At the r2SCAN meta-GGA level, MgNi2B2 (I4/mmm, #139) (remark: without LO-TO splitting) shows a highest zone-center phonon of 697 cm-1. At the DFT (PBEsol) level, NiAgPd2In2 (P3m1, #156) (remark: without LO-TO splitting) shows a highest zone-center phonon of 195 cm-1. According to PET-OMat-S (machine-learned potential), BaAu2BiSb (P21/m, #11) (remark: without LO-TO splitting) has a highest zone-center phonon of 153 cm-1. According to DFT (PBEsol), Ta6Sn2As (P-62m, #189) (remark: without LO-TO splitting) has a highest zone-center phonon of 297 cm-1. At the SevenNet-l3i5 (machine-learned potential) level, Ag2BiAsSe4 (Imma) (remark: without LO-TO splitting) shows a highest zone-center phonon of 179 cm-1. At the SevenNet-0+D3(BJ) (machine-learned potential) level, C12H12S4 (P21/c) (at 2 GPa) (remark: without LO-TO splitting) shows a highest zone-center phonon of 3001 cm-1. According to MACE-MPA-0 (machine-learned potential), CsCl-type CuZr (uniaxial strain ε = +4.5% along [111]) (remark: without LO-TO splitting) has a highest zone-center phonon of 137 cm-1. At the HSE06 hybrid DFT level, Ag7In (Fmmm) (remark: without LO-TO splitting) shows a highest zone-center phonon of 152 cm-1. At the rev-vdW-DF2 level, InSbSSe2 (P3m1, #156) (remark: without LO-TO splitting) shows a highest zone-center phonon of 218 cm-1. At the CHGNet 0.3.0 (machine-learned potential) level, BaLaNiPO6 (Cm, #8) (remark: without LO-TO splitting) shows a highest zone-center phonon of 737 cm-1. At the MACE-MPA-0 (machine-learned potential) level, Co4PdPt3 (P-6m2, #187) (remark: without LO-TO splitting) shows a highest zone-center phonon of 227 cm-1. At the PET-MAD-S 1.6 (machine-learned potential) level, Sc2W (I4/mmm, #139) (remark: without LO-TO splitting) shows a highest zone-center phonon of 261 cm-1. At the SevenNet-l3i5 (machine-learned potential) level, La3Mg4Lu (P4/mmm) (remark: without LO-TO splitting) shows a highest zone-center phonon of 177 cm-1. According to SevenNet-0 (machine-learned potential), ZrRh6Al (P4/mmm, #123) (remark: without LO-TO splitting) has a highest zone-center phonon of 206 cm-1. According to r²SCAN+D3(BJ), CH3N3O2Se (P-1, #2) (8 GPa) (remark: without LO-TO splitting) has a highest zone-center phonon of 3250 cm-1. At the DFT (PBEsol) level, BiCN2F (Cmcm) (remark: without LO-TO splitting) shows a highest zone-center phonon of 2007 cm-1.